DFT results

NbBiO4 (Cmc2_1, No. 36) | r2SCAN+D3(BJ) | electron effective mass m* 1.03 m_0
ordered Sc0.2Al0.8N (I4/m, No. 87) | GGA-PBEsol | electron effective mass m* 0.46 m_0
Sn2SrN2 (R-3m, No. 166) | rev-vdW-DF2 | electron effective mass m* 0.15 m_0
AlCd2AgS4 (I-42m, No. 121) | GGA-PBEsol | electron effective mass m* 0.16 m_0
Zn3CaBa2O3S3 (R3, No. 146) | GGA-PBEsol | electron effective mass m* 0.24 m_0
Ga2MgTe3Se (P1, No. 1) | r²SCAN (remark: doubtful) | electron effective mass m* 0.43 m_0
ordered Na0.5K0.5TaS2 (P-3m1, No. 164) | r²SCAN | electron effective mass m* 0.68 m_0
CaB2GeO6 (R-3, No. 148) | DFT-LDA | electron effective mass m* 1.28 m_0
HfSn2GeO8 (Imm2) | r²SCAN | electron effective mass m* 0.28 m_0
Tl2ZnSiSe4 (I-42m, No. 121) | GGA-PBEsol | electron effective mass m* 0.28 m_0
Ba4Tl3InSb4 (Cm) | GGA-PBEsol (remark: doubtful) | electron effective mass m* 0.45 m_0
YAsV2O8 (I-4m2, No. 119) | GGA-PBEsol | electron effective mass m* 1.42 m_0
Pb2GeSSe2 (Imm2, No. 44) | r²SCAN | electron effective mass m* 0.16 m_0
ordered Al0.2Sc0.4Ga0.4N (R-3m, No. 166) | r²SCAN | electron effective mass m* 0.49 m_0
ZrAg3NaS4 (P-43m, No. 215) | r²SCAN | electron effective mass m* 0.35 m_0
Al5ScN6 (P3m1, No. 156) | M11-L | electron effective mass m* 1.23 m_0
ZnLuPO (R-3m, No. 166) | GGA-PBEsol | electron effective mass m* 0.32 m_0
AgYBaS3 (Cmcm, No. 63) | r²SCAN | electron effective mass m* 0.70 m_0
TlCs4Br5 (I4, No. 79) | LAK (remark: doubtful) | electron effective mass m* 0.78 m_0
WHfO5 (Amm2, No. 38) | r²SCAN (remark: doubtful: the gap is so narrow that the bands may be inverted) | electron effective mass m* 0.31 m_0
AgCs2Br (P4/mmm, No. 123) | MGGAC | electron effective mass m* 0.52 m_0
MgSrTe2 (R-3m, No. 166) | HSE | electron effective mass m* 0.33 m_0
Rb2HfBr6 (I4/m) | TASK (remark: doubtful) | electron effective mass m* 1.81 m_0
SnCaK2S4 (P2/m, No. 10) | GGA-PBEsol | electron effective mass m* 0.23 m_0